Simulation summary

1. aluminum diboride (space group P6/mmm), r2SCAN structure: HSE ρ₀λ product along a (constant mean free path approximation) 11.0 ×10⁻¹⁶ Ω m², resistivity–mean free path product for transport along c, constant-λ approximation 6.93 ×10⁻¹⁶ Ω m², resistivity-mean free path product ρλ in the constant-λ approximation (from the orientationally averaged conductivity) 9.19 ×10⁻¹⁶ Ω m²
2. YNi2Ge2 (space group I4/mmm): HSE (remark: not checked against measurements; this method has a lower state, which isn't used) ρ₀λ product along a (constant mean free path approximation) 12.6 ×10⁻¹⁶ Ω m², resistivity–mean free path product for transport along c, constant-λ approximation 8.68 ×10⁻¹⁶ Ω m², direction-averaged ρ₀λ product (constant mean free path approximation) 10.9 ×10⁻¹⁶ Ω m²
3. D022 titanium trialuminide (space group I4/mmm), D022 structure: LAK (remark: not checked against measurements) ρ₀λ product along a (constant mean free path approximation) 14.0 ×10⁻¹⁶ Ω m², resistivity–mean free path product for transport along c, constant-λ approximation 14.9 ×10⁻¹⁶ Ω m², direction-averaged ρ₀λ product (constant mean free path approximation) 14.3 ×10⁻¹⁶ Ω m²
4. HfBi2 (space group Pnnm), r2SCAN structure, axes c < a < b: HSE (remark: without dispersion, so weakly bound layers or chains may lie too far apart) ρ₀λ product along a (constant mean free path approximation) 131 ×10⁻¹⁶ Ω m², ρ₀λ product along b (constant mean free path approximation) 61.8 ×10⁻¹⁶ Ω m², resistivity–mean free path product for transport along c, constant-λ approximation 64.5 ×10⁻¹⁶ Ω m², resistivity-mean free path product ρλ in the constant-λ approximation (from the orientationally averaged conductivity) 76.3 ×10⁻¹⁶ Ω m²
5. ScCd7 (space group Cmcm), r2SCAN structure, axes a < c < b: HSE ρ₀λ product along a (constant mean free path approximation) 18.6 ×10⁻¹⁶ Ω m², ρ₀λ product along b (constant mean free path approximation) 16.7 ×10⁻¹⁶ Ω m², resistivity–mean free path product for transport along c, constant-λ approximation 16.9 ×10⁻¹⁶ Ω m², resistivity-mean free path product ρλ in the constant-λ approximation (from the orientationally averaged conductivity) 17.4 ×10⁻¹⁶ Ω m²
6. Mg2Cu (space group Fddd), r2SCAN structure, axes a < b < c: HSE ρ₀λ product along a (constant mean free path approximation) 11.9 ×10⁻¹⁶ Ω m², ρ₀λ product along b (constant mean free path approximation) 14.2 ×10⁻¹⁶ Ω m², resistivity–mean free path product for transport along c, constant-λ approximation 16.8 ×10⁻¹⁶ Ω m², resistivity-mean free path product ρλ in the constant-λ approximation (from the orientationally averaged conductivity) 14.0 ×10⁻¹⁶ Ω m²
7. MgIr3Si7 (space group R-3c), r2SCAN structure: GGA-PBEsol ρ₀λ product along a (constant mean free path approximation) 26.8 ×10⁻¹⁶ Ω m², resistivity–mean free path product for transport along c, constant-λ approximation 26.6 ×10⁻¹⁶ Ω m², resistivity-mean free path product ρλ in the constant-λ approximation (from the orientationally averaged conductivity) 26.8 ×10⁻¹⁶ Ω m²
8. LaPd2Ga3 (space group P6/mmm), r2SCAN structure: HSE ρ₀λ product along a (constant mean free path approximation) 11.1 ×10⁻¹⁶ Ω m², resistivity–mean free path product for transport along c, constant-λ approximation 16.8 ×10⁻¹⁶ Ω m², resistivity-mean free path product ρλ in the constant-λ approximation (from the orientationally averaged conductivity) 12.5 ×10⁻¹⁶ Ω m²
9. Ca5Hg3 (space group I4/mcm), r2SCAN structure: LAK ρ₀λ product along a (constant mean free path approximation) 23.4 ×10⁻¹⁶ Ω m², resistivity–mean free path product for transport along c, constant-λ approximation 17.6 ×10⁻¹⁶ Ω m², resistivity-mean free path product ρλ in the constant-λ approximation (from the orientationally averaged conductivity) 21.0 ×10⁻¹⁶ Ω m²
10. NbRuP (space group Pnma), r2SCAN structure, axes b < a < c: GGA-PBEsol ρ₀λ product along a (constant mean free path approximation) 36.0 ×10⁻¹⁶ Ω m², ρ₀λ product along b (constant mean free path approximation) 30.1 ×10⁻¹⁶ Ω m², resistivity–mean free path product for transport along c, constant-λ approximation 62.7 ×10⁻¹⁶ Ω m², resistivity-mean free path product ρλ in the constant-λ approximation (from the orientationally averaged conductivity) 39.0 ×10⁻¹⁶ Ω m²
11. Li2RhAl (space group F-43m), r2SCAN structure: r²SCAN + SOC resistivity–mean free path product, constant-λ approximation 9.65 ×10⁻¹⁶ Ω m²
12. γ-Nb4N3 (space group I4/mmm), r2SCAN structure: r²SCAN ρ₀λ product along a (constant mean free path approximation) 9.45 ×10⁻¹⁶ Ω m², resistivity–mean free path product for transport along c, constant-λ approximation 13.9 ×10⁻¹⁶ Ω m², resistivity-mean free path product ρλ in the constant-λ approximation (from the orientationally averaged conductivity) 10.6 ×10⁻¹⁶ Ω m²
13. ZrVP (space group Pnma), r2SCAN structure, axes b < a < c: r²SCAN + SOC ρ₀λ product along a (constant mean free path approximation) 20.0 ×10⁻¹⁶ Ω m², ρ₀λ product along b (constant mean free path approximation) 25.7 ×10⁻¹⁶ Ω m², resistivity–mean free path product for transport along c, constant-λ approximation 22.2 ×10⁻¹⁶ Ω m², resistivity-mean free path product ρλ in the constant-λ approximation (from the orientationally averaged conductivity) 22.4 ×10⁻¹⁶ Ω m²
14. YPd2Si2 (space group I4/mmm): GGA-PBEsol (remark: not checked against measurements) ρ₀λ product along a (constant mean free path approximation) 14.3 ×10⁻¹⁶ Ω m², resistivity–mean free path product for transport along c, constant-λ approximation 7.44 ×10⁻¹⁶ Ω m², direction-averaged ρ₀λ product (constant mean free path approximation) 11.0 ×10⁻¹⁶ Ω m²
15. HfPdGe (space group P2_1/m), r2SCAN structure, axes b < a < c: r²SCAN resistivity-mean free path product ρλ in the constant-λ approximation (from the orientationally averaged conductivity) 51.9 ×10⁻¹⁶ Ω m²
16. MgAg2In (space group Fm-3m): r²SCAN + SOC (remark: not checked against measurements; the lattice has imaginary phonons at 295 K in one or more functionals) resistivity–mean free path product, constant-λ approximation 12.2 ×10⁻¹⁶ Ω m²